First-principles data

crystal & symmetry & case & theory & remark & result \\
\hline
Ca$_5$(BO$_3$)$_3$F & #8 & substitutional N on the O site, site multiplicity 4, Wyckoff letter b, coordinates 0.43, 0.23, 0.24 & r2SCAN with HSE06 band edges & - & (+/0) charge transition level above the VBM 0.81 eV; (+/0) charge transition level below the CBM 5.23 eV; (0/-) charge transition level above the VBM 2.69 eV; (0/-) charge transition level below the CBM 3.35 eV \\
V$_2$O$_3$(SeO$_3$)$_2$ & #14 & substitutional Si on the vanadium site, at (0.04, 0.17, 0.43) on a 4e lattice site & r2SCAN+rVV10 with HSE06 band edges & further charges may be stable & (+/-) charge transition level above the VBM 1.29 eV; (+/-) charge transition level below the CBM 2.01 eV \\
zinc-blende boron monophosphide & #216 & substitutional Ge on the B site & r2SCAN with HSE06 band edges & further charges may be stable & (+/0) charge transition level above the VBM 1.91 eV; (+/0) charge transition level below the CBM 0.05 eV \\
Sr$_3$Ga$_2$P$_4$ & #15 & Sr antisite on the Ga site & r2SCAN with HSE06 band edges & - & (+/-) charge transition level above the VBM 0.47 eV; (+/-) charge transition level below the CBM 1.30 eV \\
MgCd$_4$Te$_5$ & #160 & substitutional Al on the Mg site & r2SCAN+rVV10 with HSE06 band edges & - & (+/0) charge transition level above the VBM 1.76 eV; (+/0) charge transition level below the CBM 0.02 eV \\
MgHg2Te3 & Cc & Te vacancy, site 4a at 0.37 0.08 0.13 & hybrid DFT (HSE06) & further charges may be stable & (2+/0) charge transition level above the VBM 0.72 eV; (2+/0) charge transition level below the CBM 0.34 eV \\
CdZnTe$_2$ & #122 & substitutional In on the Cd site & hybrid DFT (HSE06) & - & (+/0) charge transition level above the VBM 1.86 eV; (+/0) charge transition level below the CBM 0.01 eV \\
Y$_3$CuGeSe$_7$ & #173 & substitutional Cr on the Cu site & r2SCAN with HSE06 band edges & further charges may be stable & (2+/+) charge transition level above the VBM 1.09 eV; (2+/+) charge transition level below the CBM 0.97 eV \\
breyite (monocalcium silicate) & #2 & Si self-interstitial & hybrid DFT (HSE06) & - & (4+/2+) charge transition level above the VBM 2.86 eV; (4+/2+) charge transition level below the CBM 3.74 eV; (2+/0) charge transition level above the VBM 4.66 eV; (2+/0) charge transition level below the CBM 1.94 eV; (0/-) charge transition level above the VBM 4.84 eV; (0/-) charge transition level below the CBM 1.76 eV \\
PtI3 & C2/c & I vacancy, site 8f at 0.13 0.43 0.14 & r2SCAN+rVV10 with HSE06 band edges & - & (+/0) charge transition level above the VBM 0.20 eV; (+/0) charge transition level below the CBM 0.81 eV; (0/-) charge transition level above the VBM 0.81 eV; (0/-) charge transition level below the CBM 0.20 eV \\
zirconium(IV) oxide & #137 & substitutional Ru on the Zr site & hybrid DFT (HSE06) & further charges may be stable & (4+/2+) charge transition level above the VBM 1.07 eV; (4+/2+) charge transition level below the CBM 4.65 eV; (2+/+) charge transition level above the VBM 1.20 eV; (2+/+) charge transition level below the CBM 4.51 eV; (+/0) charge transition level above the VBM 2.39 eV; (+/0) charge transition level below the CBM 3.33 eV \\
rutile germanium(IV) oxide & #136 & substitutional S on the O site & DD-RSH-CAM & - & (+/0) charge transition level above the VBM 2.32 eV; (+/0) charge transition level below the CBM 2.81 eV \\
ZnBeTe$_2$ & #31 & Zn antisite on the Te site, position 2a, x/a = 0, y/b = 0.86, z/c = 0.23 & hybrid DFT (HSE06) & - & (-/2-) charge transition level above the VBM 1.85 eV; (-/2-) charge transition level below the CBM 0.78 eV \\
Cd3BeS4 & P-43m & Cl on S's site & r2SCAN with HSE06 band edges & further charges may be stable & (+/-) charge transition level above the VBM 2.62 eV; (+/-) charge transition level below the CBM 0.14 eV \\
dicalcium plumbide & #62 & substitutional Sb on the Pb site & r2SCAN with HSE06 band edges & further charges may be stable & (+/0) charge transition level above the VBM 0.35 eV; (+/0) charge transition level below the CBM 0.01 eV \\
Cu2HfTe3 & C2/m & N on Te's site, site 4i at 0.08 0 0.82 & r2SCAN with HSE06 band edges & - & (0/-) charge transition level above the VBM 0.02 eV; (0/-) charge transition level below the CBM 0.53 eV \\
hafnium(IV) oxide & #29 & substitutional Si on the Hf site paired with substitutional Ta on the Hf site & PBE0 & - & (2+/+) charge transition level above the VBM 1.21 eV; (+/-) charge transition level above the VBM 5.22 eV; (-/2-) charge transition level above the VBM 5.54 eV \\
scheelite strontium tungsten oxide & #88 & substitutional F on the O site & r2SCAN with HSE06 band edges & - & (+/0) charge transition level above the VBM 4.21 eV; (+/0) charge transition level below the CBM 1.84 eV; (0/-) charge transition level above the VBM 5.45 eV; (0/-) charge transition level below the CBM 0.60 eV \\
monocalcium dialuminate & #15 & Al self-interstitial & hybrid DFT (HSE06) & - & (3+/+) charge transition level above the VBM 4.13 eV; (3+/+) charge transition level below the CBM 1.70 eV \\
B8 baria & - & substitutional C on the O site & hybrid DFT (HSE06) & - & (+/0) charge transition level above the VBM 2.12 eV; (+/0) charge transition level below the CBM 1.68 eV; (0/-) charge transition level above the VBM 2.80 eV; (0/-) charge transition level below the CBM 1.01 eV; (-/2-) charge transition level above the VBM 3.51 eV; (-/2-) charge transition level below the CBM 0.30 eV \\
CuScSb$_2$S$_5$ & #36 & substitutional Zr on the Sc site & hybrid DFT (HSE06) & - & (+/0) charge transition level above the VBM 1.56 eV; (+/0) charge transition level below the CBM 0.01 eV \\
aluminium nitride & - & substitutional O on the N site paired with substitutional Si on the Al site & hybrid DFT (HSE06) & - & (2+/0) charge transition level above the VBM 3.82 eV; (2+/0) charge transition level below the CBM 1.78 eV; (0/-) charge transition level above the VBM 5.57 eV; (0/-) charge transition level below the CBM 0.03 eV \\
Ga$_7$AlAs$_8$ & #216 & substitutional Si on the Al site & r2SCAN with HSE06 band edges & further charges may be stable & (+/0) charge transition level above the VBM 1.46 eV; (+/0) charge transition level below the CBM 0.01 eV \\
germanium & - & substitutional P impurity paired with a substitutional Sb impurity & DFT (r2SCAN) & - & (2+/0) charge transition level above the VBM 0.23 eV \\